[PET-OMat-S (machine-learned potential)] Ga3Co4Hf (space group I4/mmm) (remark: without LO-TO splitting): ω_max(Γ) = 251 cm-1
[DFT-PBEsol] In2CaGeO6 (space group R-3): heat of formation = -1.98 eV atom⁻¹